Simulation summary

lithium cobalt silicate (Li2CoSiO4) in P1, element: Co by PBEsol+U+V (U and V by linear response) => maximum local magnetic moment (PBEsol+U+V) 2.51 μB
Y2O2BrCl in R3m by G0W0@r²SCAN, before the exciton => calculated fundamental gap from G0W0 without electron–hole interaction 6.27 eV
Li2NiSi in F-43m by r²SCAN => bulk modulus B0 90 GPa
water (H2O) in I41/amd by HSE => calculated bandgap energy 7.53 eV; vs lab value: H2O (ice, P63/mmc): optical gap = 7.4 eV (ultraviolet absorption edge)
α-lithium aluminate in R-3m by HSE => magnetic moment 0.00 Bohr magnetons per atom
LaAlCl in P-3m1 by r²SCAN+rVV10 => mass density 3.97 g/cm3, formation energy with respect to competing phases 54 meV per atom, cohesive energy of the solid 4.63 eV per atom, electronic DOS g(EF) 0.41 per eV per atom
NaTmF4 in P21/m by r²SCAN => mass density 6.30 g/cm3
ScZnSi in I-4m2, no spin by r²SCAN => atomic volume 17.5 Å3/atom
CdRh2Se4 in Fd-3m by r²SCAN => bulk modulus B0 91 GPa
MgAsP in Pna21 by r²SCAN => atomic volume 24.9 Å3/atom
EuCu2Si2 in I4/mmm by r²SCAN => mass density 6.78 g/cm3, cohesive energy of the solid 4.36 eV per atom, electronic DOS g(EF) 0.59 per eV per atom
KLu2AuO4 in P-3m1 by DD-r²SCANH with spin-orbit coupling => calculated bandgap energy 4.18 eV
NaAg4GaO4 in C2221 by HSE => calculated smallest direct gap 1.62 eV
KLaHf2S6 in P-31m by HSE => calculated smallest direct gap 3.15 eV
Pd2ZnP in Pmn21 by r²SCAN => atomic volume 14.8 Å3/atom
WHI2 in Cmcm by r²SCAN+U+rVV10 => atomic volume 28.7 Å3/atom
TaOsGe in F-43m by r²SCAN => atomic volume 18.0 Å3/atom
Pr5Fe2B6 in R-3m by GGA-PBE (remark: 4f moments left out) => maximum magnetic moment on an individual atom 0.36 μB, magnetization 0.03 T, absolute value of the spin polarization at EF 13 %, magnetic energy difference ΔE = E_other − EFM (lowest-energy other order) 3 meV per magnetic atom
SnSb2Te4 in R-3m by r²SCAN+rVV10 => mass density 6.37 g/cm3, formation energy with respect to competing phases 1 meV per atom, cohesive energy of the solid 2.90 eV per atom; vs lab value: density = 6.493 g/cm³ (trigonal, calculated from lattice parameters)
GeSiO4 in I-4 by HSE => calculated smallest direct gap 6.81 eV, mass density 2.89 g/cm3, formation energy with respect to competing phases 15 meV per atom
Pb2(BF4)F3 in Fdd2 by GGA-PBE => E_f -2.55 eV per atom
CsVBr3 in P63/mmc by r²SCAN+U => E_f -1.61 eV per atom
MnPdGa in P63/mmc, transition: Curie by PBE force theorem => θCW (magnetic force theorem) -112 K
NaCl-type thallium iodide by r²SCAN+rVV10 => magnetic moment 0.00 Bohr magnetons per atom